Compound	Space group	Method	Mean voltage with Li down to 0.05 V [V]	Capacity for Li down to 0.05 V [mAh/g]	Change of volume with Li down to 0.05 V [%]
copper scandium zirconium sulfide CuScZrS4	Imma	r2SCAN	0.89	654	70
ZrTa2O6(O2)	F222	r2SCAN	1.23	553	54